With MACE-MPA-0 (machine-learned potential), we obtain for Al₂MgO₄ spinel in No. 227 (-1% uniaxial strain along [110]) a strain energy E_s of 0.819 meV atom⁻¹ and a uniaxial stress (tension positive) of -2.734 GPa. With r2SCAN+rVV10, we obtain for Pb₂S₂SeSn₂Te in No. 8 (remark: doubtful) an effective mass of electrons of 0.16 m_e. With HSEsol, we obtain for Al₆GaP₇ in No. 119 a calculated E_g of 2.17 eV. Calculations on FrHgNaS₂ in No. 119 with TASK yield a m_h* (harmonic average over directions) of 0.801 m_e. Calculations on Ga₂O₅SrZn in No. 5 with PBEsol yield an atomic volume of 12.7 Å3/atom. With TM, we obtain for Al₂S₃Y in No. 164 an atomic volume of 17.5 Å3/atom. Calculations on BFSe in No. 38 with r2SCAN+D3(BJ) yield an E_f of -1.34 eV/atom. With vdW-DF-cx, we obtain for double perovskite Ba₂LuO₆Ta a calculated E_g of 3.36 eV.